First-principles data

| formula | system | functional | remark | result |
|---|---|---|---|---|
| O₂Si≡Si• centre near the SiO2/Si(110) interface | 1.4 Å into the amorphous SiO2 from interface 1, total charge 0, reaction: among the atoms of Si• + H2S, a step that breaks S-H and forms Si-H | HISS | one path at one site in one model; a more direct path may be much lower; the reactants have a lower arrangement; not checked against measurements | forward barrier 0.27 eV |
| Rh atom inserted into amorphous HfAl2O5 | charge +1, mean over cells | r2SCAN meta-GGA | not checked against measurements; a learned potential made the glass; may be too low, as a lower state was found; a lower path may be missing | barrier to migrate 10 Å from its lowest site 2.68 eV |
| NaCl-type AlN with 4.17% Li and 4.17% Ta substitution on the cation sublattice | stress-free, one quasi-random Al44Li2Ta2N48 cell | r²SCAN+rVV10 | this method missed its lab check | energy relative to the wurtzite phase 239.8 meV per formula unit |
| polar orthorhombic (Pca21) Hf0.25Zr0.75O2 with La on 6.25% of the cation sites and compensating vacancies on 1.56% of the O sites | stress-free, one quasi-random Zr23Hf7La2O63 cell, uniform polarization reversal with the polar and spacer layers swapping roles | r²SCAN+rVV10 | not checked against measurements | switching barrier 41.3 meV per formula unit; energy of the reversed state relative to the start, with the dopants left in place 27.0 meV per formula unit; spontaneous polarization (half the charge switched along c) 45.6 μC/cm² |